K3BaCu7S6 (C2/m, No. 12) | r²SCAN | root-mean-square displacement of copper atoms along a at 298 K: 0.126 Å | rms displacement of Cu along the b axis at 298 K: 0.128 Å | r.m.s. amplitude of thermal vibration of Cu along the c-axis at T = 298 K: 0.127 Å | root-mean-square displacement of sulfur atoms along a at 298 K: 0.106 Å | rms displacement of S along the b axis at 298 K: 0.107 Å | r.m.s. amplitude of thermal vibration of S along the c-axis at T = 298 K: 0.107 Å
Gd2SnS5 (Pbam, No. 55) | r²SCAN | root-mean-square displacement of sulfur atoms along a at 298 K: 0.086 Å | rms displacement of S along the b axis at 298 K: 0.085 Å | r.m.s. amplitude of thermal vibration of S along the c-axis at T = 298 K: 0.082 Å
Ta3W(PO4)6 (R3, No. 146) | r2SCAN+U | r.m.s. amplitude of thermal vibration of O along the c-axis at T = 298 K: 0.112 Å | u_rms of O perpendicular to c at 298 K: 0.107 Å
LiBrO4·3H2O (P63mc) | r2SCAN+rVV10 | r.m.s. amplitude of thermal vibration of Li along the c-axis at T = 298 K: 0.136 Å | u_rms of Li perpendicular to c at 298 K: 0.144 Å | r.m.s. amplitude of thermal vibration of H along the c-axis at T = 298 K: 0.227 Å | u_rms of H perpendicular to c at 298 K: 0.189 Å | r.m.s. amplitude of thermal vibration of Br along the c-axis at T = 298 K: 0.133 Å | u_rms of Br perpendicular to c at 298 K: 0.103 Å